According to PBEsol on HSE06 geometries, an O vacancy with 2 Al in place of Zr and Hf beside it (charge 0; 1.2 Å into the orthorhombic Hf0.5Zr0.5O2 from the interface; nearest its centre are O at 1.9 Å, O at 1.9 Å and Al at 2.0 Å) in a stack of (100)-oriented orthorhombic Hf0.5Zr0.5O2 on amorphous SiO2 (remark: atoms' shifts narrowly missed their lab check; one small model of the interface; the alloy is an ordered stand-in) has an initial-state O 1s binding-energy shift caused by the defect (one atom 3.8 Å from the defect's centre, the lower in value of 2 sorts there) of -0.89 eV, an initial-state O 1s binding-energy shift caused by the defect (one atom 3.8 Å from the defect's centre, the higher in value of 2 sorts there) of 0.27 eV, an initial-state O 1s binding-energy shift caused by the defect (one atom 3.9 Å from the defect's centre) of 0.08 eV, an initial-state O 1s binding-energy shift caused by the defect (one atom 4.2 Å from the defect's centre) of -0.08 eV, an initial-state O 1s binding-energy shift caused by the defect (one atom 4.3 Å from the defect's centre) of -0.14 eV and an initial-state Hf 4f binding-energy shift caused by the defect (one atom 4.6 Å from the defect's centre) of 0.04 eV.
At the PBEsol on HSE06 geometries level, interstitial O (charge +2; 5.4 Å into the amorphous HfO2 from the interface; nearest its centre are O at 0.0 Å, O at 1.4 Å and O at 1.4 Å) in a stack of amorphous HfO2 on amorphous SiO2 (remark: atoms' shifts narrowly missed their lab check; one small model of the interface; includes a wider rearrangement of the stack) shows an initial-state O 1s binding-energy shift caused by the defect (one atom 2.9 Å from the defect's centre) of -0.10 eV, an initial-state Hf 4f binding-energy shift caused by the defect (one atom 3.1 Å from the defect's centre, the lower in value of 2 sorts there) of 0.08 eV, an initial-state Hf 4f binding-energy shift caused by the defect (one atom 3.1 Å from the defect's centre, the higher in value of 2 sorts there) of 0.15 eV, an initial-state O 1s binding-energy shift caused by the defect (one atom 3.2 Å from the defect's centre, the lower in value of 2 sorts there) of -0.01 eV, an initial-state O 1s binding-energy shift caused by the defect (one atom 3.2 Å from the defect's centre, the higher in value of 2 sorts there) of 0.21 eV and an initial-state Hf 4f binding-energy shift caused by the defect (one atom 3.3 Å from the defect's centre, the lower in value of 2 sorts there) of 0.11 eV.